Computed values

crystal & space group & theory & current spin polarization along the optimal direction [%] & maximum altermagnetic spin splitting [eV] & mean altermagnetic band splitting [eV] \\
\hline
FeVO$_{4}$·H$_{2}$O & P$\bar{1}$ & r²SCAN+U & 0.0 & 0.00 & 0.000 \\